Computed values

Calculations on a Ga atom (bonded to 5 O; 3.71 Å from the defect) at an O vacancy holding one H (charge -1; as H on metal; the missing O was bonded to 2 In and 2 Ga; nearest metals In at 1.9 Å, Ga at 1.9 Å, Ga at 2.1 Å, In at 2.6 Å and Ga at 3.5 Å) in amorphous indium-gallium oxide (2:1 In:Ga) with r²SCAN (remark: such values missed their lab check; a learned potential made the glass; metals trap two of the electrons, and in HSE06 such forms are almost never as stable as charge +1) yield a gallium-71 quadrupolar coupling C_Q of 27.2 MHz and a η_Q of 0.53.